amorphous InGaZnO4 (cooled at 3 K/ps), In atom (neighbours O at 2.07, 2.08, 2.14, 2.21, 2.38 and 2.38 Å; nearest metal Zn at 3.07 Å; 2.69 Å from the defect) at interstitial H (charge +1; as a hydroxyl; nearest metals Ga at 2.5 Å, Ga at 2.5 Å, In at 2.7 Å, In at 2.7 Å and In at 3.0 Å); r2SCAN ΔSCF (remark: not checked against measurements; a learned potential made the glass; without the cell's charged background, about 0.2 eV higher per unit of positive charge); In 3d core-level binding energy shift relative to the In average in the defect-free film 0.24 eV
gaseous IrCp(C2H4)(CO)⁺, doublet, cation of: carbonyl(cyclopentadienyl)(ethylene)iridium; ωB97X-D3(BJ); zero-point energy E$_{ZP}$ 4.066 eV
gas-phase reaction NiCp2 → NiCp + Cp; ωB97M-V//PBE0-D3(BJ) (remark: not checked against measurements; unsure, as CCSD(T) disagrees); Δ$_r$H(298 K) 333.9 kJ mol⁻¹
atomic Cl adsorbed on Rh(211); rev-vdW-DF2; shortest Cl–Rh bond length between adsorbate and surface 2.35 Å
NiSi [Pnma], free-standing 3 nm thick (010) film, 18 atomic layers; r²SCAN; separation of atomic planes 1 and 2 from the top after relaxation 1.569 Å; separation of atomic planes 2 and 3 from the top after relaxation 1.673 Å; separation of atomic planes 3 and 4 from the top after relaxation 1.662 Å
SiH$_3$OH(a) → SiH$_2$OH(a) + H(a) on the Mo(111) facet; harmonic transition-state theory on r2SCAN+rVV10//rev-vdW-DF2 (remark: the same calculation in rev-vdW-DF2 missed its lab check on barriers; it probably has a faster way to split); lg(k$_{fwd}$/s⁻¹) at 200 °C 12.8; lg(k$_{fwd}$/s⁻¹) at 300 °C 12.8; lg(k$_{fwd}$/s⁻¹) at 400 °C 12.9; log10 of the reverse rate constant in s⁻¹ at 300 °C, per site at unit coverages -1.8; log10 of the fraction of gas-phase collisions with the surface that lead to reaction at 300 °C 0.0
Fe(CO)$_4$(OH$_2$)⁺ → CO⁺ + Fe(CO)$_3$(OH$_2$) (gas phase); ωB97M-V//ωB97X-D3(BJ) (remark: not checked against measurements; the double hybrid and the other functionals disagree); dissociation energy D_0 8.63 eV
beta-silicon nitride, C on the N site complexed with P on the Si site, charge +1, spin 1/2, on the N site with 3 Si at a mean 1.73 Å, about Cs symmetry, nucleus: Si with 4 N at 1.72 to 1.78 Å, 4.28 Å from the atom with the most spin, mean of 2 alike; DD-PBE0 on HSE06 geometries; ∫(ρ↑ − ρ↓) dV over the atom's Voronoi cell 0.002 electrons
pristine Co(0001), O atom (bonded to C, and to 2 Co of the surface) of intact adsorbed acetic acid, surface coverage 1.19 nm⁻²; r2SCAN+rVV10; interatomic distance between bonded O and C atoms 1.25 Å; minimum O–Co bond distance to the substrate 2.06 Å; O-Co bond length to surface (max) 2.15 Å; perpendicular height above the outermost heavy atom of the adsorbate-free substrate 1.7 Å
bare Ru(0001), reaction Hf(NEtMe)4 → Hf(NEtMe)3* + NEtMe* (Hf(NEtMe)4 = tetrakis(ethylmethylamido)hafnium) at a full inhibitor layer of ethanol (bound by EtOH → C2H5O* + ½ H2; 5.7 per nm²), less one molecule per cell,, 1.57 nm² cell, gas at 10 Pa; transition-state theory on optB88-vdW//r2SCAN+rVV10 (remark: not checked against measurements; a product has no bond to the surface, and might desorb; from a constrained structure, not a true saddle; includes a rearrangement of the surface; the inhibitors move aside, over an unknown barrier; the product can fall back, so it assumes a further step that takes 1 s; with estimated vibrations); log10 of the net rate per site in s⁻¹ at 150 °C, ignoring competing reactions -7.5; log10 of the net rate per site in s⁻¹ at 250 °C, ignoring competing reactions -7.4; log10 of the net rate per site in s⁻¹ at 350 °C, ignoring competing reactions -8.1
C_O + F near the interface of amorphous Al$_2$O$_3$ on amorphous InGaZnO$_4$, 2.8 Å into the a-InGaZnO$_4$ from interface 1; r²SCAN (remark: one site in one model; the glass itself may hold the carrier; includes a wider rearrangement of the stack; an unsure charge correction; the same calculation in HSE06 missed its lab check); defect level (+4/+3) above E$_V$ of a-InGaZnO$_4$ 0.51 eV
hydroxylated wz-ZnO(0001) with 5.6 bridging OH per nm², reaction O-H* + SiH2Cl2 → O-SiH2Cl* + HCl (first ligand exchange), 1.08 nm² slab cell; r2SCAN+rVV10 (remark: not checked against measurements; other bonds change too; the polar slab has an unscreened field); E(separated products) − E(separated reactants) -0.56 eV